[PET-OMat-S (machine-learned potential)] WMoGeSi3 in P4/mmm, substitutional tantalum impurity at the tungsten site (next to 2 Ge and 8 Si), substituted fraction x = 1/8: energy of substitution = -0.39 eV
[r²SCAN] SnSb2Te4 in R-3m, substitutional cadmium impurity at the tin site, substituted fraction x = 1/4 (remark: doubtful: it includes the strain energy of another functional's geometry): energy of substitution = -0.23 eV
[r2SCAN+rVV10] Ti5Pt3 in P-4m2, substitutional gold impurity at the platinum site (12-fold site), substituted fraction x = 1/12: energy of substitution = 1.29 eV
[r²SCAN] CeNiAs in P-6m2, substitutional antimony impurity at the arsenic site, substituted fraction x = 1/8 (remark: doubtful: it includes the strain energy of another functional's geometry): energy of substitution = 0.80 eV
[AM05] La2RuNi3Si4 in P-4m2, Fe substituting for Ru, 1 in 4 (remark: doubtful: it includes the strain energy of another functional's geometry): energy of substitution = 0.65 eV
[GGA-PBEsol] Na3InP2 in P21/c, Sn substituting for In (site 1 of 2), 1 in 8 (remark: doubtful): energy of substitution = 0.59 eV
[HSE] NiCuSn2 in Pmma, substitutional lithium impurity at the nickel site, substituted fraction x = 1/8 (remark: doubtful: it includes the strain energy of another functional's geometry): energy of substitution = 0.21 eV
[PET-OMat-S (machine-learned potential)] Ag4InBi in F-43m, substitutional magnesium impurity at the indium site, substituted fraction x = 1/4: energy of substitution = -0.48 eV